Computed values

- Al(CH₃)₂Cl adsorbed on the Al/Ru termination of RuAl(110): rev-vdW-DF2 (remark: some starts fell apart, so it may be short-lived) shortest Al–Ru bond length between adsorbate and surface 2.51 Å, shortest Al-Al bond length at the adsorbate/surface interface 2.71 Å, shortest C–Ru bond length between adsorbate and surface 2.36 Å, shortest Cl–Ru bond length between adsorbate and surface 2.57 Å, max. Al-C bond length (adsorbate) 2.13 Å, Al–H bond length in the adsorbate 2.02 Å